Calculated properties

With DFT (LDA), we obtain for a 2D sheet of CdBr2 (with the lattice vectors of HgBr2) an E_vac − E_CBM of 4.2 eV.
Calculations on beta-Bi2Pd (+2.4% (001) biaxial strain, out-of-plane dimension fixed) with PBE+D3(BJ) yield an avg. NN distance r_NN of 2.997 Å, a minimum first-shell distance around Pd of 2.997 Å and a first-shell Pd bond distance (max.) of 2.997 Å.
With GFN1-xTB (tight binding), we obtain for SnGe9 in R3m (-3.6% uniaxial strain along [1-100], other dimensions held) (remark: doubtful: the k-mesh, or the interpolation on it, may be too coarse) a density of states within about 0.2 eV of the Fermi energy of 0.074 states/eV per atom.
With DFT-PBEsol, we obtain for CuAu-ordered InGaSb2 in P-4m2 a V/N of 32 Å3/atom.